Calculated properties

Si0.89B0.06Ca0.05O0.46N0.97 glass by r2SCAN+rVV10 (remark: a learned potential made the glass) → harmonic heat capacity (100 K) 0.192 J/(g K), harmonic heat capacity (150 K) 0.342 J/(g K), harmonic heat capacity (200 K) 0.479 J/(g K), harmonic heat capacity (250 K) 0.600 J/(g K), harmonic heat capacity (300 K) 0.702 J/(g K), harmonic heat capacity (400 K) 0.858 J/(g K)
Sb46Se33As21 glass by r2SCAN+rVV10 (remark: a learned potential made the glass) → harmonic heat capacity (100 K) 0.196 J/(g K), harmonic heat capacity (150 K) 0.224 J/(g K), harmonic heat capacity (200 K) 0.237 J/(g K), harmonic heat capacity (250 K) 0.243 J/(g K), harmonic heat capacity (300 K) 0.246 J/(g K), harmonic heat capacity (400 K) 0.250 J/(g K)
amorphous Ge49S51 by r2SCAN+rVV10 (remark: a learned potential made the glass) → harmonic heat capacity (500 K) 0.464 J/(g K), harmonic heat capacity (600 K) 0.469 J/(g K)
W50B37Si8Ta5 glass by r2SCAN (remark: a learned potential made the glass) → harmonic heat capacity (500 K) 0.212 J/(g K), harmonic heat capacity (600 K) 0.218 J/(g K)
Al0.45Sr0.27Si0.23Ba0.05O0.85N0.4 glass by r2SCAN+rVV10 (remark: a learned potential made the glass) → harmonic heat capacity (100 K) 0.221 J/(g K), harmonic heat capacity (150 K) 0.332 J/(g K), harmonic heat capacity (200 K) 0.424 J/(g K), harmonic heat capacity (250 K) 0.498 J/(g K), harmonic heat capacity (300 K) 0.557 J/(g K), harmonic heat capacity (400 K) 0.640 J/(g K)
Al2O3-SiO2-TiO2 glass (31.4 mol% SiO2 and 25.7 mol% TiO2, balance Al2O3) by r2SCAN+rVV10 (remark: a learned potential made the glass) → harmonic heat capacity (100 K) 0.238 J/(g K), harmonic heat capacity (150 K) 0.400 J/(g K), harmonic heat capacity (200 K) 0.540 J/(g K), harmonic heat capacity (250 K) 0.654 J/(g K), harmonic heat capacity (300 K) 0.746 J/(g K), harmonic heat capacity (400 K) 0.875 J/(g K)
C0.66H0.34 glass (1.743 g/cc) by r2SCAN+rVV10 (remark: a learned potential made the glass) → harmonic heat capacity (100 K) 0.232 J/(g K), harmonic heat capacity (150 K) 0.405 J/(g K), harmonic heat capacity (200 K) 0.587 J/(g K), harmonic heat capacity (250 K) 0.774 J/(g K), harmonic heat capacity (300 K) 0.960 J/(g K), harmonic heat capacity (400 K) 1.31 J/(g K)
glassy Zr56B25Ir14Si5 by r2SCAN (remark: a learned potential made the glass) → harmonic heat capacity (500 K) 0.287 J/(g K), harmonic heat capacity (600 K) 0.292 J/(g K)
SiO2-B2O3-P2O5 glass (19.1 mol% B2O3 and 12.5 mol% P2O5, balance SiO2) by r2SCAN+rVV10 (remark: a learned potential made the glass) → harmonic heat capacity (100 K) 0.274 J/(g K), harmonic heat capacity (150 K) 0.423 J/(g K), harmonic heat capacity (200 K) 0.552 J/(g K), harmonic heat capacity (250 K) 0.663 J/(g K), harmonic heat capacity (300 K) 0.759 J/(g K), harmonic heat capacity (400 K) 0.909 J/(g K)
Al2O3-Y2O3-ZrO2 glass (38.1 mol% Y2O3 and 9.5 mol% ZrO2, balance Al2O3) by r2SCAN+rVV10 (remark: a learned potential made the glass) → harmonic heat capacity (500 K) 0.689 J/(g K), harmonic heat capacity (600 K) 0.717 J/(g K)
amorphous Si68Al21B11 oxide by r2SCAN+rVV10 (remark: a learned potential made the glass) → harmonic heat capacity (100 K) 0.269 J/(g K), harmonic heat capacity (150 K) 0.423 J/(g K), harmonic heat capacity (200 K) 0.555 J/(g K), harmonic heat capacity (250 K) 0.665 J/(g K), harmonic heat capacity (300 K) 0.758 J/(g K), harmonic heat capacity (400 K) 0.900 J/(g K)
Si0.43C0.36H0.21 glass (2.448 g/cc) by r2SCAN+rVV10 (remark: a learned potential made the glass) → harmonic heat capacity (100 K) 0.185 J/(g K), harmonic heat capacity (150 K) 0.360 J/(g K), harmonic heat capacity (200 K) 0.529 J/(g K), harmonic heat capacity (250 K) 0.679 J/(g K), harmonic heat capacity (300 K) 0.806 J/(g K), harmonic heat capacity (400 K) 0.992 J/(g K)
Se42As34Ga24 glass by r2SCAN+rVV10 (remark: a learned potential made the glass) → harmonic heat capacity (500 K) 0.324 J/(g K), harmonic heat capacity (600 K) 0.326 J/(g K)
amorphous Si55Al45 oxide by r2SCAN+rVV10 (remark: a learned potential made the glass) → harmonic heat capacity (100 K) 0.252 J/(g K), harmonic heat capacity (150 K) 0.412 J/(g K), harmonic heat capacity (200 K) 0.549 J/(g K), harmonic heat capacity (250 K) 0.663 J/(g K), harmonic heat capacity (300 K) 0.758 J/(g K), harmonic heat capacity (400 K) 0.897 J/(g K)
Y2O3/Al2O3-doped SiO2 glass (16.4 mol% Y2O3 and 4.8 mol% Al2O3) by r2SCAN+rVV10 (remark: a learned potential made the glass) → harmonic heat capacity (100 K) 0.237 J/(g K), harmonic heat capacity (150 K) 0.363 J/(g K), harmonic heat capacity (200 K) 0.465 J/(g K), harmonic heat capacity (250 K) 0.548 J/(g K), harmonic heat capacity (300 K) 0.616 J/(g K), harmonic heat capacity (400 K) 0.716 J/(g K)
Se44Si32As24 glass by r2SCAN+rVV10 (remark: a learned potential made the glass) → harmonic heat capacity (500 K) 0.387 J/(g K), harmonic heat capacity (600 K) 0.392 J/(g K)